r²SCAN predicts that Rb2Sn2O3 (I2_13, #199) has a net magnetic moment μ of 0.00 Bohr magnetons per atom.
r²SCAN gives Zr2SiAsSe2 (P2_1/m, #11) a net magnetic moment μ of 0.00 Bohr magnetons per atom.
r²SCAN+rVV10 gives BaThSb2 (R-3m, #166) a net magnetic moment μ of 0.00 Bohr magnetons per atom.
r²SCAN gives Ta5WCrC5 (Cmmm, #65) a net magnetic moment μ of 0.00 Bohr magnetons per atom.
r²SCAN+D4 gives Bi3Sb2Br2F13 (Cc, #9) a net magnetic moment μ of 0.00 Bohr magnetons per atom.
r²SCAN+rVV10 predicts that super-Cmcm InSb has a net magnetic moment μ of 0.00 Bohr magnetons per atom.
r²SCAN gives ordered RuGe0.25Si0.75 (R3, #146) a net magnetic moment μ of 0.00 Bohr magnetons per atom.
r²SCAN+rVV10 predicts that TaSe (R-3m) has a net magnetic moment μ of 0.00 Bohr magnetons per atom.
r²SCAN+rVV10 predicts that Hg2Al2Te5 (C2, #5) has a net magnetic moment μ of 0.00 Bohr magnetons per atom.
r²SCAN+U gives Ni3CoO4 (Cmmm) a net magnetic moment μ of 0.12 Bohr magnetons per atom.
r²SCAN+D4 gives SiS2 (P21/c) a net magnetic moment μ of 0.00 Bohr magnetons per atom.
r²SCAN+rVV10 predicts that SnV2I6 (P-31m, #162) has a net magnetic moment μ of 0.00 Bohr magnetons per atom.
r²SCAN+rVV10 predicts that Zn3BeTe4 (P2_1/m, #11) has a net magnetic moment μ of 0.00 Bohr magnetons per atom.
r²SCAN gives MgZnAs4 (F222) a net magnetic moment μ of 0.00 Bohr magnetons per atom.
r²SCAN gives Y4BiSb3 (P63/mmc) a net magnetic moment μ of 0.00 Bohr magnetons per atom.
r²SCAN predicts that ScPtAl (P-62m, #189) has a net magnetic moment μ of 0.00 Bohr magnetons per atom.
r²SCAN predicts that Ni4BeHg2Zn2 (I4/mmm) (remark: the magnetic order is undecided) has a net magnetic moment μ of 0.02 Bohr magnetons per atom.
r²SCAN+U gives SrFe2O4 (I422, #97) a net magnetic moment μ of 0.00 Bohr magnetons per atom.
vdW-DF-cx gives ZnHPTeO6 (P2_1, #4) a net magnetic moment μ of 0.00 Bohr magnetons per atom.
r²SCAN+U predicts that MoTeO6 (R-3) has a net magnetic moment μ of 0.00 Bohr magnetons per atom.
r²SCANh gives Rb4La4Ta7TcO28 (Cm, #8) a net magnetic moment μ of 0.00 Bohr magnetons per atom.
r²SCAN predicts that Na3Cd2SbO6 (Fddd, #70) has a net magnetic moment μ of 0.00 Bohr magnetons per atom.
r²SCAN predicts that Al2SnS4 (I4, #79) has a net magnetic moment μ of 0.00 Bohr magnetons per atom.
r²SCAN+rVV10 predicts that marcasite-type RuSb2 (Pnnm, #58) has a net magnetic moment μ of 0.00 Bohr magnetons per atom.